According to hybrid DFT (HSE06), Bi2 Na3 Sb1 Te6 (space group #12) (remark: doubtful: it includes the strain energy of another functional's geometry) has a formation energy referenced to the R-3m phases of NaBiTe<sub>2</sub> and NaSbTe<sub>2</sub> of 0.399 meV/atom.
According to DFT (LDA), Bi1 Na3 Sb2 Te6 (space group #12) (remark: doubtful: it includes the strain energy of another functional's geometry) has a formation energy referenced to the R-3m phases of NaBiTe<sub>2</sub> and NaSbTe<sub>2</sub> of 0.743 meV/atom.